With linear response in r2SCAN, we obtain for tetragonal Ti₅Si₃ (I4/mcm, #140) (spin-orbit: if heavy) a λ_e-ph of 0.36.

Calculations on cubic Zr₄BN₃ (Pm-3m, #221) with linear response in r2SCAN yield a λ_e-ph of 0.61.

Calculations on Y2PaRu2 (C2/c) with linear response in PBEsol yield a λ_e-ph of 1.47.

With linear response in r2SCAN, we obtain for tetragonal Mg₆In₂N (P4/mmm, #123) a λ_e-ph of 0.33.

Calculations on MAX-phase Ti₂GaN (spin-orbit: if heavy) with linear response in r2SCAN yield a λ_e-ph of 0.30.

Calculations on Ti3Ru3AsP2 (P3) (spin-orbit: if heavy) with linear response in r2SCAN yield a λ_e-ph of 1.98.

With linear response in PBEsol, we obtain for monoclinic In₃S₄ (C2/m, #12) a λ_e-ph of 0.45.

With linear response in r2SCAN, we obtain for tetragonal YSi₃ (I4/mmm, #139) a λ_e-ph of 0.61.

With linear response in PBEsol, we obtain for tetragonal Pd₆PH₃ (P4mm, #99) a λ_e-ph of 0.40.

Calculations on monoclinic Nb₆C₅H (C2/m, #12) with linear response in r2SCAN yield a λ_e-ph of 0.74.

Calculations on tetragonal Be₄BC (P4/mmm, #123) with linear response in PBEsol yield a λ_e-ph of 0.38.

Calculations on Ba2ZnGa7 (P-4m2) with linear response in r2SCAN yield a λ_e-ph of 0.37.

With linear response in r2SCAN, we obtain for RhGa8 (I4/mcm) (spin-orbit: if heavy) a λ_e-ph of 0.94.

Calculations on Zn2GaAl2 (I4/mmm) with linear response in PBEsol yield a λ_e-ph of 0.60.

With linear response in r2SCAN, we obtain for trigonal Sc₃O₂N (P-3m1, #164) a λ_e-ph of 0.60.

Calculations on hexagonal Sc₂Os₃Al (P6₃/mmc, #194) with linear response in r2SCAN yield a λ_e-ph of 1.04.